Simulation summary

formula & symmetry & case & measured & theory & theoretical electronic band gap [eV] \\
\hline
Co2GeSi & P21 & (001) surface, 4.6 Å film & - & DFT (PBEsol) & 0.0 \\
tetragonal NbNaO$_3$ & P4/mbm, tetragonal & - & NbNaO3 (orthorhombic perovskite, Pbcm): band gap 3.45 eV & WC & 1.7 \\
Cu$_5$Ni$_2$ (100) surface & C2/m, monoclinic & 12.4 Å slab & - & DFT (PBEsol) & 0.0 \\
TaTiC & P3m1, trigonal & - & - & DFT (PBE) & 0.0 \\
AlBiLa$_2$O$_6$ & R$\bar{3}$, rhombohedral & - & - & B3LYP & 3.5 \\
Cu$_3$Ni$_2$ (001) surface & Immm, orthorhombic & 12.7 Å slab & - & DFT (PBEsol) & 0.0 \\
ZnMgSe$_2$ & - & (11-20) film, thickness ~8 Å, O replacing the outermost Se atoms & - & HSE06@PBE & 3.2 \\
Cd2P3 & C2/m & - & - & PBE+D3 & 0.0 \\
NaSbSeTe & R3m, rhombohedral & - & - & HSE06@PBE & 1.4 \\
SnGeO$_4$ (110) surface & I4$_1$md, tetragonal & 9.4 Å slab & - & DFT (PBE) & 1.6 \\
cubic Na$_2$S (111) surface & - & 3.8 Å slab & - & HSE03 & 2.9 \\
Na$_6$S$_5$O & P31m, trigonal & - & - & PBEsol0 & 2.8 \\